Simulation summary

Q: What does PBEsol (partly with r2SCAN force constants) + T-matrix and Boltzmann transport give for a tungsten atom occupying a carbon lattice site in 3C-SiC (charge +2, W relaxed off the site, no free-carrier scattering) (remark: the same calculation in r2SCAN missed its lab check on dopants that give free carriers; the defect's scattering is probably a little low; may not be converged in the phonon mesh; from a small supercell, whose images affect the defect strongly)?
A: The phonon thermal conductivity at 300 K and a defect density of 1 × 10¹⁷ cm⁻³ is 476 W/(m K), the κ_L at 300 K with 1 × 10¹⁸ defects/cm³ is 437 W/(m K), the phonon thermal conductivity at 300 K and a defect density of 1 × 10¹⁹ cm⁻³ is 309 W/(m K) and the k_ph (300 K, defect conc. 1e20 cm⁻³) is 120 W/(m K).